Computed values

(110) orthorhombic Ag2GeSiS4 surface (space group No. 31), 10.3 Å film by LDA → EA 3.81 eV